Crystal  Case  Theory  Remark  Fermi level, counted upwards from the conduction band minimum, at which the ion takes two electrons and parts into a neutral O vacancy and a distant ion (charge +1) [eV]
F_O defect in a-In-Ga-Zn-O with a cation ratio of In:Ga:Zn = 5:1:3  first shell of the O site before the defect is introduced: Ga at 1.85 Å, Zn at 1.94 and 1.95 Å  HSE06 (relaxed in HSE06)  a learned potential made the glass; not checked against measurements; one site in one model; a lower form exists  1.06
F on O's site in amorphous InGaZnO4 of low density (5.24 g/cm³)  at an O site originally bonded to Ga at 1.80 Å, Ga at 1.87 Å, Zn at 1.95 Å  r²SCAN  a learned potential made the glass; not checked against measurements; one site in one model; may include the glass's own relaxation  0.45